Calculated properties

In2PbGeI4Br2 (Cm) | r²SCAN | volume: 39 Å³ per atom
TiWGe2Si2 (F222) | optPBE-vdW | density of states within about 0.4 eV of the Fermi level: 0.374 states/eV per atom
ScCdGa (P-6m2) | PET-OMat-S (machine-learned potential) (remark: without LO-TO splitting) | top optical phonon: 192 cm⁻¹
wurtzite BP (P63mc), -3.6% uniaxial strain along [0001] | SOGGA11 | energy relative to the unstrained cell: 23.36 meV/atom | uniaxial stress, positive in tension: -18.50 GPa